Simulation summary

1. hexagonal La₂O₃ (space group P-3m1), germanium–vacancy complex (Ge(La)–V(La)): PBE0 (remark: Ge_La–v_La can rearrange into a lower defect) binding energy of the complex (energy cost of separating the pair) for Ge(La)• + V(La)′′′ → (Ge(La)-V(La))′′ 0.80 eV
2. rhombohedral LaOF, interstitial hydrogen (Hᵢ): HSE06 hybrid DFT charge-state transition level (1+/1-) referenced to the VBM 3.43 eV, charge-state transition level (1+/1-) under the CBM 2.42 eV
3. cubic antiperovskite Sr₃BiN, native bismuth interstitial (Biᵢ): r2SCAN+rVV10 with HSE06 band edges charge-state transition level (1+/1-) referenced to the VBM 0.19 eV, charge-state transition level (1+/1-) under the CBM 0.73 eV
4. LaAg₂In (space group Fm-3m), (100) surface, terminated by 2 Ag over LaIn and, on the other side, terminated by LaIn over 2 Ag: r2SCAN meta-GGA mean surface excess energy per unit area 1.05 J/m2, average isotropic surface stress (positive = tensile) 1.3 N/m